DFT results

Q: What does r²SCAN give for N₃Y₂Zr₂ (space group Cm)?
A: The ΔEf is -1.65 eV atom⁻¹.